DFT results

3R-MoSSe, nanosheet, 2-layer
functional: PBE+D3(BJ)
cleavage energy: 0.61 J/m2